PBEsol gives Ge substituting for In in delafossite CuInO2 (space group R-3m) (1 in 7) a calculated energy of the lowest unoccupied state relative to the highest occupied state of 0.000 eV. r2SCAN gives beta-PbO (remark: doubtful) an orientationally averaged effective hole mass (harmonic average) of 2.263 m_e. optB88-vdW predicts that a neutral Va_{Al} center in niobium aluminum carbide Nb3AlC2 (space group P63/mmc, hexagonal) (supercell size: 48 atoms, reference: pure elements) (remark: doubtful: it includes the strain energy of another functional's geometry) has a formation energy E_f of 3.02 eV. LDA gives a neutral Zr_{i} center in zirconium arsenide ZrAs (space group Fm-3m, cubic) (32-site supercell) a density of states N(E) averaged over approximately EF ± 0.4 eV of 0.556 states/eV per atom. PBEsol predicts that a (001) slab of Co-Cu compound CoCu (space group P2/m, monoclinic) (6.1 Å thick) has a surface formation energy of 1.98 J m-2. PBEsol predicts that Fe substituting for Cu (site 3 of 3) in PtCu5 (space group P-3m1) (20% Fe) has a unit-cell edge length a of 2.573 Å, a unit-cell edge length c of 12.45 Å, an average of the 12 shortest interatomic distances from the doping site of 2.528 Å and a per-atom volume change ΔV/V0 of -1.931 %. rev-vdW-DF2 gives a sheet of TaMoO4 (space group Pm) (1 layer) a density of states N(E) averaged over approximately EF ± 0.2 eV of 0.310 states/eV per atom. LDA predicts that Fe2PBr (space group P4mm) has a magnetic moment of 1.10 μB per atom.